Simulation summary

According to MACE-MPA-0 (machine-learned potential), GaAs (space group P63/mmc) (on the lattice of AlAs) has a GH of 28.68 GPa, a VRH Young's modulus of 78.53 GPa, an elastic tensor component C11 of 121.7 GPa, an elastic tensor component C12 of 83.35 GPa, an elastic tensor component C13 of 82.41 GPa and an elastic tensor component C33 of 170.4 GPa. Experiment gives unstrained GaAs (F-43m) a shear modulus of 47 GPa (polycrystal, 298 K) and a Young's modulus of 119 GPa (single crystal).

According to r2SCAN+D3(BJ), Sn2S3Se (space group P-1) (-1.2% biaxial strain in the (001) plane) (remark: doubtful) has an average electron effective mass of 0.37 m0.

At the DFT-PBEsol level, tetragonal Sr₂Pt₄AgSb₃ (space group No. 115) (-4.5% strain applied along the [001] axis) shows a V/N of 22.2 Å3/atom.

At the PET-MAD-S 1.6 (machine-learned potential) level, trigonal CsNaCd₂Sb₂ (space group No. 164) shows a GH of 14.87 GPa, a VRH Young's modulus of 36.90 GPa, an elastic tensor component C11 of 58.64 GPa, an elastic tensor component C12 of 16.55 GPa, an elastic tensor component C13 of 13.61 GPa and an elastic tensor component C33 of 26.07 GPa.

According to DFT-HSE06, cubic AuAl (space group No. 198) has a computed band gap of 0.00 eV. As measured, AuAl (monoclinic B31, P21/m) has a band gap of 0 eV (metallic, no gap).

At the DFT (LDA) level, orthorhombic Ir₂Pb (space group No. 62) shows a mean density of states in a window of roughly ±0.4 eV centred on EF of 0.648 states/eV per atom.

According to DFT-PBEsol, Nb₂SC MAX phase (space group No. 194) has a mean density of states in a window of roughly ±0.2 eV centred on EF of 0.417 states/eV per atom.

According to BEEF-vdW, Cs2LiMnI6 (space group P-3m1) has a net magnetization of 0.40 μB per atom.

At the DFT-PBEsol level, monoclinic ordered Sr₀.₅Ca₀.₅N₂ (space group No. 5) (under 2 GPa) shows a V/N of 13.3 Å3/atom.

At the DFT-HSE06 level, YPt3B2 (space group P6/mmm) (on the lattice of YRu3B2) shows a computed band gap of 0.00 eV.

According to GFN1-xTB (tight binding), rhombohedral Pb₄SnSe₂Te₃ (space group No. 160) has a V/N of 27.5 Å3/atom.

According to WC, Tl2GeSe3 (space group P-1) (+1.5% biaxial strain in the (001) plane) has a computed minimum direct band gap of 1.349 eV. Experimentally, unstrained Tl2GeSe3 (triclinic, P-1) has a band gap of 1.7 eV.